the elementary step CH<sub>3</sub>NC(CH<sub>2</sub>)NCH<sub>3</sub>* + O* → CH<sub>3</sub>NC(CH<sub>2</sub>)NCH<sub>2</sub>* + OH* on Ru(10-11) was studied in rev-vdW-DF2 (remark: this method missed its lab check), where its activation barrier from the separately adsorbed reactants equals 1.37 eV.
Within r2SCAN+rVV10//rev-vdW-DF2, the reaction MoO2Br2* + Al* → MoO2Br* + AlBr* on Mo(111) (remark: the same calculation in rev-vdW-DF2 missed its lab check) is found to have an activation barrier from the separately adsorbed reactants of 0.89 eV.